{"compound": "the reaction Ir(C2H4)2(acac)* → Ir(C2H4)(acac)* + C2H4* on Ir(211) precovered with 4.4 Al per nm²", "system": "1.82 nm² cell, acac: acetylacetonate", "method": "rev-vdW-DF2", "remark": "this method missed its lab check on clean surfaces' barriers; an adsorbed state may be short-lived; DFT didn't follow the whole path", "activation barrier from the adsorbed reactant [eV]": 0.65}
{"compound": "HfSi(210) surface reaction SiFI2* → SiFI* + I* (Si-terminated slab, cell edges b < c < a)", "method": "optB88-vdW//rev-vdW-DF2", "remark": "the same calculation in rev-vdW-DF2 missed its lab check", "activation barrier from the adsorbed reactant [eV]": 0.08}
{"compound": "the reaction Ni(tmeda)Cl2* → Ni(CH3N(CH2)CH2CH2N(CH3)CH3)Cl2* + H* on Al-terminated Ni2Al3(10-11)", "system": "tmeda: tetramethylethylenediamine", "method": "RPBE//rev-vdW-DF2", "remark": "may be bound too weakly, as this method favours another spin; it probably has a faster way to split", "activation barrier from the adsorbed reactant [eV]": 1.49, "energy of the transition state relative to the gas-phase reactant [eV]": -1.60}
{"compound": "the reaction Si2H6* → SiH3SiH2* + H* on Ni/Si-terminated NiSi(111) precovered with 0.6 iPr-dad per nm²", "system": "1.54 nm² cell, iPr-dad: 1,4-diisopropyl-1,4-diazabutadiene", "method": "RPBE//rev-vdW-DF2", "remark": "an adsorbed state may be short-lived; the reactant is unbound in this method, so this means little", "activation barrier from the adsorbed reactant [eV]": 0.04}